DFT results

| Formula | Symmetry | System | Functional | Remark | Result |
|---|---|---|---|---|---|
| adlayer of CoCp on Co/Si-terminated CoSi2(110) | - | surface cell area 1.21 nm² | optB88-vdW//rev-vdW-DF2 | not checked against measurements; the program warned about an electronic state | E_form per adsorbate (mean, 4.9 nm⁻², reference states Co(s), CH4(g), H2(g)) 5.65 eV |
| gas-phase DEA process e⁻ + Ca(OH) → Ca + OH⁻ | - | - | CCSD(T)//ωB97X-D3(BJ) | not checked against measurements | thermochemical threshold at 0 K 2.28 eV |
| unsupported 5-cation-layer (111) slab cleaved from ferroelectric o-ZrO2 (Pca21) | - | polar axis ∥ c, surface O-to-F exchange (2 F per O) at a coverage of 1 exchanged O per 46 Å² on each face | r2SCAN+rVV10 | the same calculation in HSE06 missed its lab check; it may have no barrier to the lower form; only metastable; the k-mesh can miss a band edge | IE from the bulk valence band edge (P⁺ face) 7.51 eV; ionization energy from the bulk VBM at the negative polar surface 8.76 eV |
| clean NiSi(010) slab (Miller indices referred to the Pnma cell with b shortest) | - | O atom (bonded to N, and to Si of the surface) of intact adsorbed NO, surface concentration Γ = 0.89 nm⁻² | PBEsol ΔSCF on r2SCAN+rVV10 geometries | not checked against measurements; the thin slab distorts; the surface is metastable, as it has a lower form; at best metastable, as a reacted form is lower | ΔBE(O 1s) vs. O bonded to 2 H in gas-phase H2O, after adding the work function Φ of the adsorbate-free surface -3.91 eV |
| NH-decorated oxygen vacancy close to the a-SiO2/a-InGaZnO4 interface in model 2 | - | 2.3 Å into the a-InGaZnO4 from interface 1 | HSE06 | one site in one model | net magnetic moment (spin only) in charge state 0 0.00 Bohr magnetons |
| gas-phase reaction TaF4(hmds) → TaF4 + hmds | - | hmds: bis(trimethylsilyl)amido | ωB97M(2)//PBE0-D3(BJ) | not checked against measurements | bond dissociation energy at 298 K (as an enthalpy) 453.0 kJ/mol |
| abstraction reaction Ni(dmap)2(g) + H(g) → Ni(CH3N(CH3)CH2C(CH3)O)(dmap)(g) + H2(g) | - | dmap: 1-dimethylamino-2-propoxide | PBE0-D3(BJ)//ωB97X-D3(BJ) | the same calculation in ωB97M-V missed its lab check on transition metals' reaction enthalpies | H(products) − H(reactants) at 298 K -84.5 kJ/mol |
| hexagonal lanthanum oxide | #164 | La vacancy defect, overall spin moment 1 μB when the defect charge is 0, 0 μB when it is -1, metastable arrangement when it is 0 | HSE06 | the same atoms are lower as another defect; such energies were too low in their lab check | vertical emission energy for radiative capture of an electron by the defect in charge state 0 3.37 eV |
| OH-covered bixbyite In2O3(111), bridging OH site density 3.4 per nm² | - | reaction O-H* + MoO2Cl2 → O-MoO2Cl* + HCl (first ligand exchange), 1.78 nm² surface cell | RPBE//r2SCAN+rVV10 | r2SCAN+rVV10 missed its lab check on barriers; a more strongly bound state lies off this path | activation energy from the adsorbed state 0.73 eV; overall energy barrier including desorption (largest rise from any state to a later one) 0.73 eV |
| cyclo[CH(SiCl)CHCHCHCH](ads) → cyclo[CH(Si)CHCHCHCH](ads) + Cl(ads) over Si-terminated TaSi2 (10-12) | - | - | harmonic transition-state theory on r2SCAN+rVV10//rev-vdW-DF2 | the same calculation in rev-vdW-DF2 missed its lab check on barriers | base-10 logarithm of the forward reaction rate constant in s⁻¹ at 200 °C 8.6; base-10 logarithm of the forward reaction rate constant in s⁻¹ at 300 °C 9.3; base-10 logarithm of the forward reaction rate constant in s⁻¹ at 400 °C 9.7; log10 of the site-normalized backward rate constant in s⁻¹ at unit coverages, 300 °C 4.8 |
| ceria (CeO2) | - | La-for-Ce substitution, chemical potentials referenced to the elemental phases | rev-vdW-DF2 with HSE06 band edges | not checked against measurements | formation energy with the Fermi level at midgap 1.44 eV; energetically most favorable charge state, Fermi level halfway between VBM and CBM -1 e |
| 4H-silicon carbide | - | F–O defect pair (F_C–O_i), 4H polytype, charge 0, spin 1/2, on the quasi-cubic site of C, about Cs symmetry, nucleus: O with 2 Si at 1.64 to 1.65 Å, part of the defect, 2.79 Å from the atom with the most spin | r2SCAN on HSE06 geometries | probably depends on the cell's size; in a test radical the isotropic part was over 25% off the all-electron value | isotropic ¹⁷O hyperfine constant A_iso -47.4 MHz; ¹⁷O dipolar hyperfine coupling T (A∥ = a_iso + 2T) -1.47 MHz |
| adsorbed Br2 on unpassivated Ge(100) with a p(2×2) buckled-dimer reconstruction | - | coverage 0.78 × 10¹⁴ cm⁻², molecular state | r2SCAN+rVV10 | the gap nearly closes, so it's sensitive to the cell and method; at best metastable, as a reacted form is lower in r2SCAN+rVV10 | adsorption-induced deformation energy of the surface 0.16 eV; deformation energy of the adsorbate 0.59 eV; adsorbate-surface interaction energy E_int at the adsorbed geometry -1.75 eV; non-local dispersion part of the adsorption energy -0.11 eV; change in zero-point energy upon adsorption 0.01 eV; top harmonic vibrational wavenumber of the adsorbate 226 cm-1 |
| H-passivated GaN(0001), except at the reaction site | - | reaction In(CH3)3(g) + NH2* → NH(In(CH3)2)* + CH4(g) (exchange with a surface group; the two bonds swap partners) at a surface Ga atom, θ_H = 0.75 ML, neighbouring Ga site occupied by H, cell area 1.05 nm² | transition-state theory on ωB97M-V//r2SCAN+rVV10 | not checked against measurements; a higher saddle may lie on the way; the saddle covers only a later part of the step; the surface rearranged as it relaxed | base-10 logarithm of the per-site rate (s⁻¹, per free site) of barrier crossing from the gas at 1 Torr and 700 °C 4.1; base-10 logarithm of the per-site rate (s⁻¹, per free site) of barrier crossing from the gas at 1 Torr and 900 °C 3.4; base-10 logarithm of the per-site rate (s⁻¹, per free site) of barrier crossing from the gas at 1 Torr and 1100 °C 2.9; log10 of the rate constant in s⁻¹ from an intermediate at 700 °C 3.5; log10 of the rate constant in s⁻¹ from an intermediate at 900 °C 5.2; log10 of the rate constant in s⁻¹ from an intermediate at 1100 °C 6.3 |
| titanium–barium neutral-atom pair in isolation | - | lowest electronic state found, relative to the separated-atom limit | scalar-relativistic Hartree-Fock | not checked against measurements | interaction energy at a separation of 0.3 Å 7793.4 eV; interaction energy at a separation of 0.35 Å 5276.0 eV; interaction energy at a separation of 0.4 Å 3728.3 eV; interaction energy at a separation of 0.45 Å 2716.2 eV; interaction energy at a separation of 0.5 Å 1986.4 eV; interaction energy at a separation of 0.6 Å 1091.4 eV |
| Si–Si bond cleavage in the silicon cluster model Si(SiH3)F2-SiH3 by HF and H3O⁺ in aqueous solution | - | direct mechanism without adduct formation, not the lowest-energy route found, 3 extra explicit waters, 1 mol L⁻¹ pre-associated etchant | DLPNO-CCSD(T)/CBS//B3LYP-D4 plus ωB97M-V/SMD solvation | this method missed its lab check | Δ‡G at 25 °C (greatest increase from the reactants or any preceding local minimum) 127.8 kJ/mol |
| clean RuAl(110) | - | O atom (in C3H9OSi; bonded to Si, and to 2 Al and Ru of the surface) of reacted SiMe3(OMe) (split into C3H9OSi (on Al and Ru) and CH3 (on Al and Ru)), surface concentration Γ = 1.00 nm⁻² | PBEsol ΔSCF on r2SCAN+rVV10 geometries | its lab check passed, but had no case like this; other products may be lower | BE(O 1s) relative to the Fermi edge with single-line experimental calibration 531.45 eV |
| surface decomposition of CHNH2* to CHNH* + H* on the Si termination of tetragonal-phase MoSi2(112) | - | - | harmonic transition-state theory on optB88-vdW//rev-vdW-DF2 | the same calculation in rev-vdW-DF2 missed its lab check on barriers | log10 of the site-normalized backward rate constant in s⁻¹ at unit coverages, 300 °C 1.8 |
| wurtzite Al0.75Sc0.25N with Mg on 2.08% of the cation sites and Si on 2.08% of the cation sites | - | stress-free, one quasi-random Al34Sc12SiMgN48 cell | LDA | the same calculation in r2SCAN+rVV10 missed its lab check | high-frequency relative permittivity ε∞ perpendicular to c 5.14; high-frequency relative permittivity ε∞ along c 5.41 |
| single tantalum solute atom on a substitutional site 3.7 Å below the (100) surface of rhodium | - | - | RPBE on rescaled rev-vdW-DF2 geometries | the same calculation in rev-vdW-DF2 missed its lab check on pure metals | energy to replace one rhodium atom with tantalum using the elemental solids as reservoirs -1.87 eV |
| bare Ru(0001) | - | surface Ru atom (bonded to 9 Ru, and to C of the adsorbate; level with the adsorbate-free surface's top heavy atom; one of 3 alike) beside the adsorbed product of the step GaMe3 → GaMe2* + Me*, coverage 0.99 per nm² | r2SCAN on r2SCAN+rVV10 geometries | the product may have lower forms | Bader effective charge of ruthenium in the ground state 0.06 e; final-state Bader charge of Ru, including the core-hole charge -0.22 e |
| coincidence interface of C54 TiSi2(001) with bcc Ta(110) | - | matched at 6:15 surface cells, rotated by 10.7°, Ta strained by 1.6% and 0.2%, with a the shortest axis and c the longest | PBEsol | not checked against measurements; an idealized interface; its electronic or magnetic state is unsure | cleavage energy within the TiSi2, with the interfacial TiSi2 layer remaining attached 3.33 J/m² |
| titanium disilicide (TiSi2) | #70 | W solute, chemical-potential range limited by precipitation of the pure elements or by vacancies forming spontaneously, without other compounds as competing phases | RPBE on r2SCAN geometries | the same calculation in r2SCAN missed its lab check | equilibrium activation energy for diffusion by the Ti vacancy mechanism, relative to its most stable site (Ti-rich limit) 8.88 eV; Si-rich equilibrium activation enthalpy of diffusion via V_Ti, with its most stable site as the zero of energy 7.33 eV |
| Pt | Fm-3m | free-standing 1.95 nm diameter [110] nanowire, 55 atoms per repeat, 300 K, current along the wire | PBEsol | not checked against measurements; the k-mesh may miscount a channel | conductance in the ballistic limit 52.6 G₀; G_ballistic/A 1.37 ×10¹⁵ S/m²; conductance per unit cross section relative to bulk in the ballistic limit 0.639; CRTA conductivity divided by the bulk value at identical τ 0.418 |
| CH3F* dissociation to CH3* and F* on the Mo/N termination of β-Mo2N(001) | - | - | rev-vdW-DF2 | not checked against measurements | reaction energy at infinite separation of the adsorbed species -1.88 eV |
| IGZO (InGaZnO4) | #10 | N–Si defect pair (N_O–Si_Ga), Ga and Zn ordered in rows, charge 0, C1 symmetry, local vibrational mode: the 2nd highest of 4, mainly a stretch of O-Si | PBEsol at r2SCAN's lattice | its lab check passed, but had no case like this | harmonic vibrational frequency 805 cm-1 |
| gas-phase abstraction Cu(iPr-amd) + CH3 → Cu(CH3CH(CH3)NC(CH3)NC(CH3)CH3) + CH4 | - | iPr-amd: N,N'-diisopropylacetamidinate | PW6B95-D3(BJ)//ωB97X-D3(BJ) | the same calculation in ωB97M-V missed its lab check on activation energies | activation enthalpy at 298 K relative to the separated reactants on the doublet surface -45.1 kJ/mol |
| aqueous cleavage of the Ge-Si bond of Ge(OSiH3)3-SiH3 (a cluster model of SiGe under its native oxide) by HF | - | direct reaction in 1 M etchant without forming an adduct, 3 extra explicit solvent waters | ωB97M-V/SMD//B3LYP-D4 | this method missed its lab check; ωB97M-V's barriers for Ge and SiGe are far above those from measured etch rates | Δ‡G at 25 °C (greatest increase from the reactants or any preceding local minimum) 196.2 kJ/mol; log10 of the Eyring rate constant per bond (s⁻¹) at 25 °C and 1 M etchant -21.6; log_10 of the second-order transition-state theory rate constant per bond in M⁻¹ s⁻¹ (25 °C, dilute limit) -21.6 |
| vacant O site near the boundary between non-crystalline HfO2 and non-crystalline In3GaZn2O8 | - | site in the amorphous HfO2 film, 0.1 Å off interface 1, bonds to 2 hafnium and 1 zinc | HISS | one site in one model; one charge is only metastable; not converged with the cell's size; a lower structure may be missing; the same calculation in HSE06 missed its lab check | thermodynamic charge-state transition energy (+2/0) measured from the valence band top of amorphous In3GaZn2O8 4.03 eV |
| lacunar spinel GaNb4S8 | - | r2SCAN-optimized geometry | r2SCAN + spin-orbit coupling | - | ρ₀λ product (constant mean free path approximation) 44.4 ×10⁻¹⁶ Ω m² |
| amorphous Ga-Zn oxide (Ga:Zn = 2:1) | - | Ga atom (bonded to 4 O; 3.62 Å from the defect) at an O vacancy holding one H (charge -1; as H on metal; the missing O was bonded to 2 Ga and 1 Zn; nearest metals Ga at 1.4 Å, Zn at 1.5 Å, Ga at 2.1 Å, Zn at 3.1 Å and Ga at 3.3 Å) | r2SCAN | such values missed their lab check; a learned potential made the glass; metals trap two of the electrons, and in HSE06 such forms are almost never as stable as charge +1 | nuclear quadrupole coupling constant C_Q of ⁷¹Ga -15.9 MHz; EFG asymmetry parameter η 0.15 |
| polar orthorhombic (Pca21) ZrO2 with Gd on 6.25% of the cation sites and Nb on 6.25% of the cation sites | - | stress-free, one quasi-random Zr28Gd2Nb2O64 cell | LDA | not checked against measurements | K_VRH 218 GPa; Hill average of the shear modulus, μH 105 GPa |